First-principles data

## (Sr, Zr)-codoped w-AlN with Sr on 25% and Zr on 25% of cation sites, stress-free, one quasi-random Al24Sr12Zr12N48 cell, single domain
r²SCAN results
remark: not checked against measurements
piezoelectric stress coefficient e33: 1.88 C m⁻²
piezoelectric stress coefficient e31: -0.41 C m⁻²
piezoelectric stress coefficient e15: -0.33 C m⁻²
effective e31 of a clamped film: -1.69 C m⁻²

## the aqueous oxidation of the Ge-H bond of Ge(GeH3)2(SiH3)-H (a cluster model of SiGe) by HO2⁻, 3 further explicit waters, etchant at 1 mol/L, one-step oxidation
LC-ωPBE-D3(BJ)/SMD//B3LYP-D4 results
remark: this method missed its lab check; B3LYP-D4 and ωB97M-V disagree, so the saddle may be misplaced; ωB97M-V's barriers for Ge and SiGe are far above those from measured etch rates
ΔG‡(25 °C, largest rise from reactants or any earlier minimum): 149.9 kJ mol⁻¹
log10 of the pseudo-first-order Eyring rate constant per bond in s⁻¹ at 25 °C and 1 mol/L etchant: -13.5

## the gas-phase dissociative electron attachment e⁻ + TaF5(NMe3) → TaF4(NMe3) + F⁻
r2SCAN-D4//ωB97X-D3(BJ) results
remark: not checked against measurements
thermodynamic threshold (T = 0 K): 3.07 eV

## molybdenum at the coincidence-lattice interface of ruthenium (0001) with the titanium-terminated (111) face of TiN, one solute atom per 1.01 nm², matched at 16:13 surface cells, rotated by 13.9°, TiN strained by 0.3% and 0.3%
r²SCAN results
remark: not checked against measurements; an idealized interface, with no sites tried inside the TiN; the conductor would break within itself first
free-surface segregation energy of a solute from a substitutional site in bulk Ru to the TiN fracture surface (negative if bound): 2.14 eV

## Si dangling bond (backed by two O and one Si) with P in place of the Si near the interface of SiO2 on Si(110), 1.4 Å into the amorphous SiO2 from interface 1
HSE results
remark: one site in one model; this method missed its lab check
isotropic P-31 hyperfine coupling of the atom with the most spin at charge state +1: 927.5 MHz

## Ba in Im-3m, r2SCAN structure
LAK + Boltzmann transport with a constant relaxation time results
remark: the same calculation in r2SCAN missed its lab check on Hall coefficients for a constant mean free path; the structure isn't fully relaxed
ordinary Hall effect (OHE) coefficient at 295 K (weak field, negative for electrons): 6.95 ×10⁻¹⁰ m³/C

## Ti substituting for Hf in a stack of amorphous HfO2 sandwiched between TiN(001) electrodes, with 5.2 nm⁻² of excess O, 2.6 Å from the electrode's outer plane at interface 1, at a site bonded to 1 N + 7 O, 8.6×10¹³ per cm²
GGA-PBEsol results
remark: one site in one model; not checked against measurements
formation energy at the electrode's Fermi level (against hcp Ti and hcp Hf): 1.67 eV

## O vacancy with added H near the interface of amorphous Al2O3 on β-Ga2O3(-201), 1.1 Å into the β-Ga2O3 from interface 1
r²SCAN results
remark: one site in one model; shallow levels aren't counted; the passivant doesn't stay bonded at the defect; its depth differs with its charge
stable charge with the Fermi level at the VBM of β-Ga2O3: 3 e
stable charge with the Fermi level at the CBM of β-Ga2O3: 1 e

## zinc-blende gallium(III) arsenide in F-43m, No. 216, aluminum interstitial, charge +3, no free-carrier scattering, 1e20 defects/cm³
r2SCAN + T-matrix and Boltzmann transport results
remark: this method missed its lab check on dopants that give free carriers; the defect's scattering is probably a little low
lattice thermal conductivity at 300 K with a boundary scattering length of 20 nm: 5.04 W/(m K)
lattice thermal conductivity at 300 K with a boundary scattering length of 100 nm: 9.65 W/(m K)
lattice thermal conductivity at 300 K with a boundary scattering length of 1000 nm: 17.7 W/(m K)

## H-saturated Si(100)-2×1 (two H per dimer, one on each Si), band of the rock of CH3 bonded to Si (mixed with the antisymmetric Si-C stretch of CH3 bonded to Si; the 3rd highest in wavenumber of 3 such; 3 modes per cell) at the reacting site after the step Si-H* + SiMe3Cl → Si-SiMe3* + HCl, 1.2 nm² cell
GGA-PBEsol results
remark: not checked against measurements; the product may have lower forms; rough, from few k-points
sum of the two in-plane components of the infrared intensity per cell: 23 km/mol

## bare Ge(100) slab with p(2×2) dimer buckling, O atom (bonded to 2 Ge of the surface) of reacted N2O (split into N2 (with no bond to the surface) and O (on Ge)), coverage 0.78 per nm²
HSE06 ΔSCF on r2SCAN+rVV10 geometries results
remark: not checked against measurements; other products may be lower
O 1s core-electron binding energy shift (ΔCEBE) relative to O bound to N in an isolated N2O molecule: -7.02 eV

## thermal ALD of MoSi2 on Si-terminated hexagonal MoSi2(10-11) from MoCl5, then SiH4, then H2, doses: 10 Pa for 2 s then 100 Pa for 10 s then 100 Pa for 10 s, with 5 s purges
a mean-field microkinetic model on RPBE//rev-vdW-DF2 (worse than guessing on published processes) results
remark: this model missed its lab check; some by-products' volatility is assumed; saturation is unsure, as dense layers rebuild the surface; no growth of MoSi2; that may be false, as this functional puts deposition too far uphill
net Mo GPC at 100 °C: -0.029 atoms/nm²
net Si GPC at 100 °C: -0.057 atoms/nm²
net Mo GPC at 200 °C: -0.027 atoms/nm²
net Si GPC at 200 °C: -0.057 atoms/nm²

## host O atom near the interface of a-Al2O3 on a-InGaZnO4, 0.6 Å into the amorphous Al2O3 from interface 1, total charge +1, reaction: O-H → H on another O, sought towards the channel's middle
r²SCAN results
remark: one path at one site in one model; not checked against measurements
E_a (forward): 0.49 eV
reverse reaction barrier: 1.65 eV
reaction energy: -1.16 eV

## gaseous Hf(SiH3)(OMe)3, name: trimethoxo(silyl)hafnium
ωB97M-V without VV10//ωB97X-D3(BJ) results
permanent dipole moment (PDM): 4.01 D

## β-silicon nitride in P63/m, No. 176, phosphorus at the nitrogen position, charge +1, spin 1/2, on the N site with 3 Si at a mean 1.73 Å, about C3h symmetry, nucleus: Si with 4 N at 1.72 to 1.74 Å, 3.97 Å from the atom with the most spin, mean of 6 alike
r2SCAN on HSE06 geometries results
remark: this charge is never the stable one; the isotropic part lacks core polarization
isotropic part of the ²⁹Si hyperfine tensor: -0.50 MHz
b(²⁹Si) (A∥ = a + 2b): -0.20 MHz

## ion-pair production in the gas phase (e + FeI2(CO)4 → CO⁺ + FeI2(CO)3⁻ + e)
PBE0-D3(BJ)//ωB97X-D3(BJ) results
remark: not checked against measurements
thermodynamic threshold (T = 0 K): 11.80 eV

## amorphous indium gallium zinc oxide with an atomic ratio of In:Ga:Zn = 1:4:1, Ga atom (neighbours O at 1.91, 1.94, 1.94, 1.94 and 2.03 Å; nearest metal Ga at 2.87 Å; 2.43 Å from the defect) at an O vacancy (charge +1; the missing O was bonded to 2 Ga; nearest metals Ga at 1.9 Å, Ga at 2.4 Å, Zn at 2.7 Å, Ga at 2.9 Å and Zn at 3.0 Å)
LAK on r2SCAN geometries results
remark: a learned potential made the glass; this form is never the stable one in HSE06
integrated s spin density within the atom's PAW sphere: 0.002 electrons
p-electron spin moment of the atom within its PAW sphere: 0.003 electrons
on-site d spin population (PAW sphere): 0.004 electrons

## gas-phase ion-pair formation e⁻ + Mn(EtCp) → Mn⁺ + EtCp⁻ + e⁻
B2GP-PLYP-D3(BJ)//ωB97X-D3(BJ) results
remark: not checked against measurements
thermodynamic threshold (T = 0 K): 7.91 eV

## bare (110)-oriented tungsten surface, C atom (bonded to 2 N, and to 3 W of the surface) of intact adsorbed 1,3-dimethylimidazol-2-ylidene, coverage 0.88 per nm²
r2SCAN+rVV10 results
d(C–N): 1.47 Å
d_min(C_ads–W_surf): 2.11 Å
C-W bond length to surface (max): 2.44 Å
height h above the top non-H atom of the adsorbate-free slab: 1.6 Å

## methylated amorphous SiO2 with 2.8 × 10¹⁴ Si-CH3/cm² and 1.4 × 10¹⁴ OH/cm² (SiOCH model), (2,4-dimethylpentadienyl)(ethylcyclopentadienyl)ruthenium adsorbed on a full inhibitor layer of (dimethylamino)trimethylsilane (bound by SiMe3(NMe2) + H* → SiC3H9* + C2H7N; 0.7 per nm²), 1.45 nm² cell
r2SCAN+rVV10 results
remark: not checked against measurements; one patch of a glass that a learned potential made; the slab may have a lower form
E_ads of the molecule (negative = bound): -0.70 eV

## zinc-blende Ge0.5Si0.5, vanadium at the silicon position, ordered model, charge -1, 2 unpaired electrons, no free-carrier scattering
HSE06 (partly with r2SCAN force constants) + T-matrix and Boltzmann transport results
remark: the same calculation in r2SCAN missed its lab check on dopants that give free carriers; leaves out scattering by the defect's spin or reorientation; from a small supercell, whose images affect the defect strongly; the real, disordered material conducts heat much less well
defect density required to reduce the lattice thermal conductivity by 10% at 300 K: 2.8e+18 cm^-3
defect density required to reduce the lattice thermal conductivity by 50% at 300 K: 4.8e+19 cm^-3

## polar orthorhombic HfO2 (space group Pca2₁), stress-free
HSE results
remark: not checked against measurements
Hill bulk modulus, B_H: 222 GPa
G_VRH: 120 GPa

## copper in Fm-3m, No. 225, aluminum as a solute on the (111) face, unreconstructed, with the B step (close-packed, with a triangular microfacet), on the vicinal (332) surface with terraces 11.7 Å wide, one Al per 7.6 Å of step
RPBE on rescaled PBEsol geometries results
remark: not checked against measurements; sensitive to the k-mesh; the binding is too near zero to tell its sign
step-edge binding energy E_b (most favourable terrace site to most favourable step site, positive for attraction to the step): -0.03 eV
change in step formation energy per unit length when Al moves from a terrace site to a step site: 4 meV/Å
log10 enrichment factor of the preferred step site over the preferred terrace site from dilute-limit Boltzmann statistics at 25 °C: -0.5
log10 enrichment factor of the preferred step site over the preferred terrace site from dilute-limit Boltzmann statistics at 200 °C: -0.3
log10 enrichment factor of the preferred step site over the preferred terrace site from dilute-limit Boltzmann statistics at 400 °C: -0.2

## N on O's site in amorphous In-Ga-Zn oxide (In:Ga:Zn = 4:1:1), at an O site originally bonded to Zn at 2.02 Å, In at 2.16 Å, In at 2.16 Å, In at 2.39 Å
HSE06 (relaxed in HSE06) results
remark: a learned potential made the glass; not checked against measurements, and a related check on crystals missed; one site in one model
O-vacancy filling reaction energy vs. ½N2 (q_empty = 0, q_filled = -1, E_F at CBM, favorable below zero): 0.60 eV
O-vacancy filling reaction energy vs. ½N2 (q_empty = +2, q_filled = -1, E_F at CBM, favorable below zero): 0.94 eV

## H adatom on Ir(111) precovered with 7.8 NH per nm², 1.03 nm² cell
rev-vdW-DF2 results
adsorbate net charge from Bader charge analysis: -0.13 e
Δφ on adsorption: 0.11 eV
wavenumber of the stiffest harmonic adsorbate mode: 2046 1/cm

## aqueous-phase Si(OSiH3)3-OH, before any attack on the bond shown by the dash
ωB97M-V/SMD//B3LYP-D4 results
Wiberg index of the scissile Si–O bond to the leaving group: 0.76
charge of the central Si in Knizia's intrinsic atomic orbital scheme: 1.96 e
leaving-oxygen IAO charge: -0.91 e
E_HOMO: -11.045 eV
E_LUMO (possibly a diffuse state): 0.694 eV

## Ru(0001) at a terrace loading of 1.0 F/nm², etch step *Ru + *F → RuF(g) (the Ru is an adatom, and takes F from the terrace), 1.01 nm² cell
r2SCAN+rVV10 results
remark: not checked against measurements; the open-shell product is less sure
reaction energy including product desorption: 5.11 eV
ΔE_des of the gaseous product: 4.99 eV

## monoclinic gallium(III) oxide, Ga vacancy, octahedral Ga site, charge -3, no free-carrier scattering, 1e20 defects/cm³, axes b < c < a
HSE06 (partly with r2SCAN force constants) + T-matrix and Boltzmann transport results
remark: the same calculation in r2SCAN missed its lab check on dopants that give free carriers; the defect's scattering is probably a little low; a lower structure may have been missed; this charge state may not be the stable one
κ_ph (∥ a, 300 K): 9.57 W/(m K)
phonon thermal conductivity in the b direction at 300 K: 14.4 W/(m K)
phonon thermal conductivity normal to the (001) plane at 300 K: 13.2 W/(m K)

## Ni in fcc Ag: grain-boundary diffusion, Σ9 (221)[1-10] symmetric tilt
r²SCAN results
remark: this method missed its lab check; may depend on the cell's width
activation energy for migration of the Ni–vacancy pair on Ag sites along [1-10]: 0.37 eV
activation energy for migration of the Ni–vacancy pair on Ag sites along [11-4]: 0.64 eV

## amorphous SiN:H containing 20 at.% hydrogen (modeled as Si44N62H26), one H2 molecule
transition-state theory on r2SCAN on r2SCAN+rVV10 geometries results
remark: not checked against measurements; the glass is a bond-switching model; uncertain by an order of magnitude or more; a real film may be far more permeable
5-cell median of log₁₀ permeability at 25 °C in the dilute limit, with permeability in mol·m/(m²·s·Pa): -32.7
5-cell median of log₁₀ permeability at 200 °C in the dilute limit, with permeability in mol·m/(m²·s·Pa): -25.6
5-cell median of log₁₀ permeability at 400 °C in the dilute limit, with permeability in mol·m/(m²·s·Pa): -22.0

## zinc-blende gallium(III) phosphide, germanium at the phosphorus position, in its lowest form at each charge
DD-r2SCAN results
remark: not checked against measurements
lowest eigenvalue of the elastic dipole tensor in charge state 0 (positive for lattice expansion): -0.5 eV
second-largest principal component of the elastic dipole tensor for charge state 0 (positive if the defect expands the lattice): 5.5 eV
maximum eigenvalue of the elastic dipole tensor P_ij for q = 0 (positive = expansive): 5.5 eV

## amorphous indium gallium zinc oxide with an atomic ratio of In:Ga:Zn = 1:1:2, Zn atom (neighbours O at 1.96, 1.98, 1.99 and 2.07 Å; nearest metal In at 2.98 Å; 2.23 Å from the defect) at an O vacancy (charge +1; the missing O was bonded to 1 Ga and 3 Zn; nearest metals Ga at 1.8 Å, Zn at 2.1 Å, Zn at 2.2 Å, Zn at 2.2 Å and In at 2.9 Å)
HSE06 on r2SCAN geometries results
remark: a learned potential made the glass; it may ionize in a larger cell; this form is never the stable one in HSE06
integrated s spin density within the atom's PAW sphere: 0.005 electrons
p-electron spin moment of the atom within its PAW sphere: 0.005 electrons
on-site d spin population (PAW sphere): 0.007 electrons